Calculated properties

According to DFT-r2SCAN, CaThAl₄ (#191) has a theoretical density of 4.33 g/cm³, a cohesive energy (E_coh) of 4.09 eV per atom and a density of states at the Fermi level of 0.35 per eV per atom.